Relaxed structures from a DFT study of the gas-phase abstraction MoH2(EtCp)2 + CH3 → MoH2(cyclo[C(CHCH3)CHCHCHCH])(EtCp) + CH4

They can include metastable forms and fragments. Learned potentials proposed many of the starting structures.

A free molecule (14 C, 19 H and 1 Mo atoms, doublet), relaxed in ωB97X-D3(BJ):
34
pbc="F F F"
Mo 0.213 -0.123 -0.293
C -3.158 -2.209 -0.959
H -3.675 -3.063 -1.422
H -3.925 -1.582 -0.477
H -2.683 -1.615 -1.755
C -2.114 -2.688 0.046
H -1.413 -3.386 -0.438
H -2.612 -3.256 0.852
C -1.319 -1.587 0.696
C -1.729 -0.238 0.895
H -2.667 0.199 0.559
C -0.711 0.422 1.663
H -0.752 1.45 2.015
C 0.337 -0.514 1.932
H 1.239 -0.34 2.516
C -0.046 -1.744 1.318
H 0.529 -2.668 1.333
C 2.674 2.619 1.535
H 3.616 2.756 2.085
H 2.307 3.621 1.245
H 1.932 2.211 2.251
C 2.852 1.727 0.349
H 3.775 1.154 0.229
C 1.808 1.509 -0.597
C 1.844 0.635 -1.74
H 2.705 0.045 -2.045
C 0.599 0.698 -2.418
H 0.346 0.155 -3.326
C -0.269 1.571 -1.703
H -1.276 1.856 -2
C 0.469 2.062 -0.575
H 0.106 2.791 0.147
H -0.399 -1.178 -1.432
H 1.395 -1.291 -0.49

The reactants' complex (15 C, 23 H and 1 Mo atoms, doublet), relaxed in ωB97X-D3(BJ):
39
pbc="F F F"
Mo 0.504 0.019 -0.633
C -3.195 -1.339 -1.384
H -4.221 -1.549 -1.046
H -2.495 -1.904 -0.748
H -3.102 -1.718 -2.414
C -2.897 0.155 -1.307
H -3.08 0.524 -0.286
H -3.593 0.704 -1.967
C -1.496 0.54 -1.708
C -0.625 -0.168 -2.588
H -0.845 -1.117 -3.073
C 0.555 0.629 -2.768
H 1.393 0.384 -3.418
C 0.424 1.824 -1.988
H 1.125 2.655 -1.937
C -0.844 1.751 -1.34
H -1.26 2.502 -0.671
C 2.36 1.745 2.487
H 2.333 2.168 3.503
H 1.661 2.312 1.853
H 3.377 1.898 2.093
C 1.984 0.266 2.507
H 2.711 -0.29 3.127
H 1.002 0.128 2.985
C 1.951 -0.395 1.153
C 2.688 -0.015 -0.006
H 3.357 0.84 -0.083
C 2.441 -0.998 -1.022
H 2.896 -1.015 -2.011
C 1.536 -1.979 -0.501
H 1.183 -2.878 -1
C 1.24 -1.587 0.84
H 0.58 -2.114 1.528
H -0.786 -0.701 0.13
H 0.159 1.038 0.645
C -2.252 -0.577 2.766
H -2.606 -0.296 3.761
H -1.554 0.057 2.215
H -2.61 -1.5 2.304
